Calculated properties

Calculations on O_i in SrBi2O4 [No. 12] with HSE06 yield a ZPL for capture of a valence-band hole (initial charge state -1) of 2.04 eV, a relaxation energy for hole capture in charge state -1 of 1.07 eV, an average phonon energy ⟨ħω⟩ for hole trapping at a defect of charge -1 of 54 meV, a HR factor S, lower limit (h⁺ capture, charge state -1) of 20.0, a classical hole capture barrier from the configuration coordinate diagram (initial charge -1) of 0.22 eV and a peak emission energy Eem for hole capture at charge -1 (if radiative) of 0.96 eV.
Calculations on Sn_Ga in Ga4SnO7 [No. 31] (4b site (0.24, 0.68, 0.02)) with r2SCAN with HSE06 band edges yield a ZPL for capture of a valence-band hole (initial charge state -1) of 2.38 eV, a relaxation energy for hole capture in charge state -1 of 1.22 eV, an average phonon energy ⟨ħω⟩ for hole trapping at a defect of charge -1 of 40 meV, a classical hole capture barrier from the configuration coordinate diagram (initial charge -1) of 0.28 eV, a peak emission energy Eem for hole capture at charge -1 (if radiative) of 1.16 eV and a spectral width of the emission at room temperature (h⁺ capture, initial q = -1) of 0.64 eV.
Calculations on Sn_In in ScInS3 [No. 36] with r2SCAN+rVV10 with HSE06 band edges yield a ZPL for capture of a valence-band hole (initial charge state -1) of 1.51 eV, a relaxation energy for hole capture in charge state -1 of 0.72 eV, an average phonon energy ⟨ħω⟩ for hole trapping at a defect of charge -1 of 24 meV, a HR factor S, lower limit (h⁺ capture, charge state -1) of 29.8, a classical hole capture barrier from the configuration coordinate diagram (initial charge -1) of 0.22 eV and a peak emission energy Eem for hole capture at charge -1 (if radiative) of 0.80 eV.
With r2SCAN with HSE06 band edges, we obtain for V_O in ordered Hf0.25Zr0.75O2 [No. 1] (site at 0.34 0.36 0.4, multiplicity 1, Wyckoff letter a) (remark: further charges may be stable) a ZPL for capture of a valence-band hole (initial charge state +1) of 3.49 eV, a relaxation energy for hole capture in charge state +1 of 0.96 eV, an average phonon energy ⟨ħω⟩ for hole trapping at a defect of charge +1 of 53 meV, a HR factor S, lower limit (h⁺ capture, charge state +1) of 18.0, a classical hole capture barrier from the configuration coordinate diagram (initial charge +1) of 1.68 eV and a peak emission energy Eem for hole capture at charge +1 (if radiative) of 2.54 eV.